Simulation summary

r2SCAN gives Hf3Ni2RhAl3 [P-62m] a CIELAB lightness L* of 80, a redness (a*) of -1, a colour coordinate b* of 2 and a CIELAB chroma C* of 2.
r2SCAN gives V4WRu5 [P4/mmm] a CIELAB lightness L* of 82, a redness (a*) of 0.00, a colour coordinate b* of -2 and a CIELAB chroma C* of 2.
r2SCAN predicts that CrB-type TaB has a CIELAB lightness L* of 78, a redness (a*) of -1, a colour coordinate b* of 8 and a CIELAB chroma C* of 8.
r2SCAN gives BaLa5 [P4/mmm] a CIELAB lightness L* of 85, a redness (a*) of 1, a colour coordinate b* of -1 and a CIELAB chroma C* of 2.
r2SCAN+rVV10 predicts that ZnAuTe2 [I-42d] has a CIELAB lightness L* of 42, a redness (a*) of -6, a colour coordinate b* of -23 and a CIELAB chroma C* of 24.
r2SCAN predicts that TiMoB3 [Cmcm] has a CIELAB lightness L* of 78, a redness (a*) of 2, a colour coordinate b* of 3 and a CIELAB chroma C* of 4.
r2SCAN gives TiNbWIr [F-43m] a CIELAB lightness L* of 84, a redness (a*) of 4, a colour coordinate b* of 2 and a CIELAB chroma C* of 4.
r2SCAN predicts that La2MgSn [P4/mmm] has a CIELAB lightness L* of 78, a redness (a*) of 1, a colour coordinate b* of 1 and a CIELAB chroma C* of 1.